DFT results

compound, symmetry, system, theory, lattice strain Δd/d_0 of the (001) planes [%]
AlB2P2As, I-4m2, +2% biaxial strain in the (001) plane, r2SCAN, -1.114
chalcopyrite ZnGeSb2, "I-42d, tetragonal", +1.5% biaxial strain in the (001) plane, r2SCAN, -1.381